cadmium chromium sulfide thiospinel was studied in WC, where its magnetization M equals 0.86 Bohr magnetons per atom. When it is measured, the saturation moment per atom is 0.793 μB (spinel, single crystal, 4.2 K, vapor transport grown).
Within GGA-PBE, a (1 0 0) slab of Ca1 Mn2 Pb2 (I4/mmm, no. 139) (slab thickness = 4.5 Å) (remark: not the ground state) is found to have a magnetization M of 1.59 Bohr magnetons per atom.
Within GGA-PBE, a (10$\bar{1}$0) slab of Co1 Ir1 (P6$_3$/mmc, no. 194) (slab thickness = 6.9 Å) (remark: not the ground state; doubtful) is found to have a magnetization M of 1.02 Bohr magnetons per atom.
Within GGA-PBEsol, a (11$\bar{2}$0) slab of Co1 Cu1 (R$\bar{3}$m, no. 166) (slab thickness = 7.5 Å) is found to have a magnetization M of 0.86 Bohr magnetons per atom.
Co3 Ru4 (R$\bar{3}$m, no. 166) was studied in GGA-PBEsol, where its magnetization M equals 0.35 Bohr magnetons per atom.
Within DFT-LDA, a sheet of TiVS4 (P2/m) (1 layer) (remark: doubtful) is found to have a magnetization M of 0.00 Bohr magnetons per atom.
Within GGA-PBE, the (11-20) surface of CoAgAl (P3m1) (7.0 Å film) is found to have a magnetization M of 0.48 Bohr magnetons per atom.
Within r²SCAN, a (1 0 0) slab of Co1 N3 Th2 (Immm, no. 71) (slab thickness = 7.0 Å) is found to have a magnetization M of 0.19 Bohr magnetons per atom.
Within r²SCAN, Co1 Fe1 Ti2 (Fm$\bar{3}$m, no. 225) (remark: doubtful) is found to have a magnetization M of 0.24 Bohr magnetons per atom.
Within vdW-DF-cx, Mn2P2As3BrCl2 (Cm) is found to have a magnetization M of 0.87 Bohr magnetons per atom.
Within WC, the (11-20) surface of CoAg (P-6m2) (5.3 Å film) is found to have a magnetization M of 0.88 Bohr magnetons per atom.
A (1 1 0) slab of Cu1 Ni1 (Pm$\bar{3}$m, no. 221) (slab thickness = 5.9 Å) was studied in GGA-PBEsol (remark: doubtful), where its magnetization M equals 0.00 Bohr magnetons per atom.